Within r²SCAN, Sc6N5 in C2/m, No. 12 is found to have an elongation of the equilibrium shape of 1, a flatness of the equilibrium shape of 1, a share of the equilibrium shape on its main form of face of 67 %, a mean surface energy of the equilibrium shape of 1.37 J/m², a formation energy of a 5 nm particle of -1.842 eV per atom and a sphericity of the equilibrium shape of 0.81. Within the study of a defect (r²SCAN, against HSE06's band edges), interstitial Cu in Zr2ON2 in C2/m is found to have a defect's formation energy in mid-gap, under the growth that favours it of 1.97 eV and an interstitial's formation energy in mid-gap, from its element of 1.97 eV. Within r²SCAN+rVV10, C2H4O2SeS(101) surface in Pc, No. 7 is found to have a surface energy of 0.18 J/m2. A neutral V_Al center in In3AlN4 in Pmn2_1, No. 31 was studied in r²SCAN (remark: unsure), where its change of the net moment by a vacancy equals 0.00 μB.